Simulation summary

compound & symmetry & case & method & remark & result \\
\hline
one H atom replacing one Si atom 0.5 Å under the Si-terminated (112) face of MoSi$_2$ in its tetragonal form & - & H sits at the side of the vacancy, whose formation is included & BEEF-vdW on rescaled rev-vdW-DF2 geometries & the same calculation in rev-vdW-DF2 missed its lab check on pure metals & ΔE$_{sub}$ for H replacing Si, gas-phase ½ H$_2$ and solid Si references 0.89 eV; energy of segregation from the corresponding site 4.4 Å deep to this site (negative if favorable) -1.74 eV \\
the reaction Ru(CH3)Cp(CO)2* → RuCp(CO)2* + CH3* on Ru(0001) precovered with 6.3 CH3 per nm² & - & 1.59 nm² cell & harmonic transition-state theory on rev-vdW-DF2 & this method missed its lab check on clean surfaces' barriers; the layer rearranges into a higher form than its reference, and a lower one may exist; the search may have missed a lower arrangement of the layer; may be too fast, as any rise to the separated fragments isn't counted & log10(k$_1$/s⁻¹), forward step, T = 200 °C 4.6; log10(k$_1$/s⁻¹), forward step, T = 300 °C 6.0; log10(k$_1$/s⁻¹), forward step, T = 400 °C 7.0 \\
gas-phase dissociative ionization e⁻ + Mg(NH2)(OtBu) → Mg(OtBu) + NH2⁺ + 2 e⁻ & - & - & CCSD(T)//ωB97X-D3(BJ) & not checked against measurements & 0 K thermochemical limit for the reaction 14.71 eV \\
an N vacancy with added H near the interface of Si3N4 on Si(001) & - & 0.3 Å into the amorphous Si3N4 from interface 1 & r2SCAN & one site in one model; the defect moves or rebonds away from this site; the passivant doesn't stay bonded at the defect; includes a wider rearrangement of the stack; not checked against measurements & binding energy referenced to a single H atom in vacuum (p-type limit with E$_F$ at the Si VBM, positive for exothermic binding) 2.13 eV; H binding energy with respect to the isolated atom, Fermi energy at the centre of the Si band gap (positive if binding is favourable) 1.75 eV \\
a single Co adatom on Al(111) with Sn in a quarter of its top layer & - & - & r2SCAN+rVV10 & the adatom is metastable, as it's lower once it enters or rearranges the surface; functionals disagree on its spin; the added element's arrangement is assumed & nearest-neighbour distance to Al at the preferred adsorption site 2.39 angstrom; elevation above the unadsorbed surface's outermost atom at the energetically lowest site 0.55 angstrom; Bader charge in the ground-state adsorption site -1.49 e; magnitude of the adatom's Hirshfeld magnetic moment (spin only) at the lowest-energy site 1.56 μB \\
the reaction CoCp2* → Co(cyclo[CCHCHCHCH])(Cp)* + H* on Co/Si-terminated CoSi(100) precovered with 1.9 (Cp) per nm² & - & 1.56 nm² cell & rev-vdW-DF2 & - & d$_{TS}$(C-H), breaking bond 1.55 angstrom; imaginary frequency of the transition state (magnitude, rigid slab) 691 cm⁻¹; Bader charge on the adsorbate in the transition state (net) 0.20 e; ZPE correction to E$_a$,fwd -0.11 eV \\
(111)-oriented TiN with one NH on every N site of the next growth layer & - & Cl atom (bonded to Hf; accepting 2 H bonds from N; one of 4 alike) of intact adsorbed HfCl4, coverage 1.08 per nm² & r2SCAN ΔSCF on r2SCAN+rVV10 geometries & not checked against measurements; an idealized termination & Cl 2p3/2 BE shift (after adding the work function of the surface without adsorbates, reference: Cl attached to Hf in HfCl$_4$ vapor) -5.63 eV; Cl 2p3/2 BE shift, initial-state part (adsorbate-free surface WF added, reference: Cl bonded to Hf in gas-phase HfCl$_4$) -3.87 eV; Cl 2p3/2 BE shift due to final-state effects, referenced to Cl bound to Hf in HfCl$_4$ vapor (WF of the adsorbate-free surface added to the BE) -1.76 eV \\
aqueous-phase Si–N bond cleavage of Si(SiH$_3$)$_2$(NH$_2$)–NHSiH$_3$ (Si-rich nitride cluster) by OH⁻ ion & - & 3 further explicit waters, etchant at 1 mol/L, associative path & r2SCAN-D4/SMD//B3LYP-D4 & this method missed its lab check; ωB97M-V's Si-N barriers are far below those from measured etch rates & activation free energy at 25 °C (largest rise from the reactants or any earlier minimum) 47.1 kJ mol⁻¹; log10(k$_{Eyring}$/s⁻¹) per bond at 25 °C with 1 mol/L etchant 4.5 \\
CH$_2$N* → HCN* + H* on the Sc/Si-terminated ScSi(010) surface (lattice constants c < a < b) & - & - & rev-vdW-DF2 & this method missed its lab check & activation energy (E$_a$) relative to the adsorbed reactant state 0.78 eV \\
single H adatom on clean GaN(10-10) & - & - & PBEsol & the same calculation in r2SCAN+rVV10 missed its lab check on barriers; the saddle lies beneath the surface & activation energy for surface diffusion by hopping, second-lowest-barrier direction 2.045 eV \\
BiSbTe3 & P2/m & Nb on Sb's site, an ordered alloy & G0W0 from r2SCAN + r2SCAN+rVV10 relaxation energies & an unsure finite-size correction; spin-orbit coupling matters here, and is left out; less sure for a partly filled d or f shell; a charge may not be stable; not converged with the cell's size; not checked against measurements & transition level ε(2+/+) measured from the VBM 0.32 eV \\
MFM capacitor at V = 0 (film: Pca21 Hf$_{0.5}$Zr$_{0.5}$O$_2$ (001), both electrodes: Mo (110)) & - & 8 cation planes thick, ordered alloy, bcc Mo strained to fit the film, abrupt single-domain model, polarization counted from cubic fluorite, with Hf in place of all the outermost cations at its top interface & TASK on r2SCAN+rVV10 geometries & not checked against measurements; such voltages were far off in lab checks, mostly with the wrong sign & built-in potential at zero displacement field (top minus bottom electron barrier) -0.06 V \\
zinc-blende InP & F-43m & interstitial P, net spin 0 μB at charge +3 and 1 μB at charge +2 & HSE06 & one charge is never the lowest (negative U); such energies were too low in their lab check & vertical photoluminescence energy for electron capture at charge +3 0.37 eV; optical ionization energy (vertical) for hole detrapping from charge +3 0.98 eV \\
hydroxylated α-cristobalite SiO$_2$(101) (single silanols, 4.9 OH/nm²) & - & reaction O-GaMe2* + glycol → O-GaMe(OCH2CH2OH)* + CH4 (co-reactant's ligand exchange; following O-H* + GaMe3 → O-GaMe2* + CH4; the grafted Ga is bonded to one O and one OH of the surface), 1.63 nm² cell & r2SCAN+rVV10 & not checked against measurements & energy of reaction ΔE$_r$ (reactants and products both separated) -0.79 eV; E(separated products) − E(separated reactants) at the best site found -1.59 eV; reaction energy from isolated reactants to adsorbed products (before desorption) -1.08 eV; energy required to desorb the gaseous product 0.28 eV \\
trigonal divanadium nitride & P-31m, #162 & calcium replacing vanadium & r2SCAN & not checked against measurements & solution energy of Ca relative to bulk Ca and bulk V 3.18 eV \\
quartz-type germania & - & hafnium replacing germanium paired with hafnium replacing germanium, charge +1, spin 1/2, about C1 symmetry, nucleus: Ge with 4 O at 1.72 to 1.75 Å, 3.68 Å from the atom with the most spin & r2SCAN on HSE06 geometries & a lower, rearranged state exists & net spin within the atom's Voronoi cell -0.001 electrons \\